compound	space group	system	observed	functional	remark	electron effective mass [m_0]
trigonal As2 Br2 Mo1 W1	P3m1, #156	biaxially strained by +2% in the (0001) plane, cell otherwise fixed	-	r2SCAN+D3(BJ)	-	0.60
C4H9N5	C2/c	-	-	r2SCAN+D3(BJ)	-	3.99
triclinic C$_{14}$H$_{16}$N$_2$S$_6$	P$\bar{1}$	under 4 GPa	-	TM	-	1.44
PbSrPBr	R3m	+0.5% uniaxial strain along [1-100]	-	r2SCAN+rVV10	-	0.27
monoclinic C$_2$H$_4$O$_2$SSe	Pc	under 6 GPa	-	r2SCAN+rVV10+SOC	-	0.78
wurtzite GaAs	P63mc	-3% biaxial strain in the (11-20) plane	unstrained GaAs (cubic, F-43m): electron mass 0.067 m_e (300 K)	GGA-PBEsol	-	0.14
W2Mo2Se3Te5	P3m1	-4.5% biaxial strain in the (0001) plane	-	optB88-vdW	-	0.45
rhombohedral CB$_4$Cl$_6$O	R3m	-	-	HSE06+D3	-	2.53
monoclinic C$_7$H$_4$NiO$_2$S$_7$	C2/c	under 4 GPa	-	optB88-vdW+U	doubtful: the gap is so narrow that the bands may be inverted	1.98
orthorhombic Cu$_2$ZnSiS$_2$Se$_2$	Fmm2	under 4 GPa	-	HLE16	-	0.28
trigonal Hg$_3$Cd$_5$S$_7$Se	P3m1	-	-	HSE	-	0.12
trigonal NaLi$_2$AcBi$_2$	P$\bar{3}$m1	-	-	WC	doubtful: the gap is so narrow that the bands may be inverted	0.32
cubic PtN$_2$	Pa$\bar{3}$	uniaxially strained by +0.5% along [001]	-	LAK	-	0.59
orthorhombic I	Cmce	-	-	r2SCAN+D3(BJ)	-	1.37
Zr3Br2Cl4	P3m1	-	-	LDA	-	0.67
AgCNSe	Pnnm	+2.4% biaxial strain in the (010) plane	-	r²SCAN	-	0.47
TiSi2O6	C2	-	-	GGA-PBEsol	doubtful	5.78
cubic Sr$_2$LuFeO$_6$	Fm$\bar{3}$m	-	-	r²SCAN	not the ground state	0.87
trigonal HfMo$_2$Se$_8$	P$\bar{3}$m1	-	-	HSE03+SOC	doubtful	0.70
monoclinic XeC$_2$O$_4$F$_2$	C2/m	under 3 GPa	-	r2SCAN+D3(BJ)	-	1.74
GaAl2P3	Cc	-1% uniaxial strain along [100]	-	EV93	-	0.39
Pb5CdSeTe5	P3m1	-2.4% biaxial strain in the (0001) plane, other dimensions held	-	r²SCAN	-	0.20
tetragonal SrO$_2$	I4/mmm	-	-	r²SCAN	-	0.59
orthorhombic KAgO$_2$	Pmmm	biaxially strained by -3% in the (001) plane, cell otherwise fixed	-	HSE	-	0.70
monoclinic P$_4$SO$_6$	P2$_1$/c	under 1 GPa	-	HSE06+D3(BJ)	-	1.22
monoclinic In$_3$Ga$_4$P$_6$As	Cm	-	-	optB88-vdW	-	0.07
rhombohedral Hf$_2$Si$_5$C$_7$	R3m	-	-	GGA-PBEsol	-	0.47
AsCl5	C2/m	at 1.5 GPa	-	TASK	-	0.63
CsNaOsO4	I-4	+1% uniaxial strain along [001]	-	GGA-PBEsol	-	3.61
rhombohedral C$_3$I$_3$N$_3$	R$\bar{3}$c	under 4.5 GPa	-	r2SCAN+rVV10	-	0.80
trigonal BaB$_2$F$_8$	P$\bar{3}$m1	-	-	r2SCAN+rVV10	-	0.93
orthorhombic GeH$_3$Cl	Cmc2$_1$	-	-	LDA	-	0.42